Simulation summary

a-InGaZnO4 model prepared by cooling at 3 K/ps, Ga atom (bonded to 4 O; 3.58 Å from the defect) at interstitial H (charge -1; as H on metal; nearest metals In at 1.9 Å, Zn at 1.9 Å, Zn at 2.5 Å, In at 3.2 Å and In at 3.3 Å) by r2SCAN meta-GGA (remark: such values missed their lab check; a learned potential made the glass; usually not the lowest form at this charge; includes a lasting rearrangement of the glass) -> ⁷¹Ga quadrupolar coupling constant C_Q -20.7 MHz, quadrupolar asymmetry parameter ηQ 0.66